DFT results

At the WC level, rhombohedral intermetallic Fe3Zn [R-3m] (non-spin-polarized) shows a calculated band gap of 0.00 eV.
At the GGA-PBEsol level, cubic intermetallic RhCu [Pm-3m] (remark: without LO-TO splitting) shows a highest zone-center phonon frequency of 248 cm⁻¹.
At the PET-OMat-S (machine-learned potential) level, orthorhombic Sb3SeY4 [Pmm2] (remark: without LO-TO splitting) shows a highest zone-center phonon frequency of 198 cm⁻¹.
According to revTPSS, monoclinic O8Si3Ti [P2/m] (+1% isotropic strain within the (001) plane) has a hole mass (harmonic mean over directions) of 1.493 m_e, an energy relative to the unstrained cell of 2.254 meV/atom and a mean in-plane stress, positive in tension of 4.717 GPa.